Calculated properties

When tetragonal ZnHg$_{2}$Cd$_{2}$S$_{5}$ (I-4m2) is calculated with Stillinger-Weber (force field) (remark: without LO-TO splitting), the ω$_{max}$(Γ) is 429 cm⁻¹. We ran HSE on triclinic Zn$_{3}$Mg$_{2}$S$_{3}$O$_{2}$ (P1) and found that its calculated electronic band gap is 3.01 eV. We ran HSE on neutral interstitial Sc (Sc$_{\mathrm{i}}$) in tetragonal Ag$_{3}$ScCa$_{2}$ (P4/mmm) (24 atoms per supercell, pure elements as reference) (remark: doubtful: it includes the strain energy of another functional's geometry) and found that its defect formation energy is 3.23 eV. When a Nb atom occupying a Te lattice site (Nb$_{\mathrm{Te}}$) (3-fold site) in tetragonal digallium pentatelluride (I4/m) (sublattice concentration 1/20) is calculated with TASK, the net spin magnetisation per cell is 0.989 μB and the maximum local spin moment is 0.861 μB. When the (110) face of cubic iron monosilicide (Pm-3m) (17.4-Å-thick slab) is calculated with HISS, the workfunction is 4.77 eV. When orthorhombic Pt$_{4}$Mo$_{3}$Nb$_{3}$W$_{6}$ (Fmm2) is calculated with PET-OMAD-S (machine-learned potential), the bulk modulus K is 261 GPa. When tetragonal GaIr$_{2}$Ti (I4/mmm) is calculated with optPBE-vdW, the density of states within about 0.2 eV of the Fermi energy is 0.258 states/eV per atom and the Fermi-surface average of v$_{F}$ is 7.142 10⁵ m/s. When beta-potassium silanide (Pnma) is calculated with HISS, the calculated maximum gap around the Fermi energy is 3.612 eV and the calculated highest occupied to lowest unoccupied eigenvalue gap is 3.612 eV.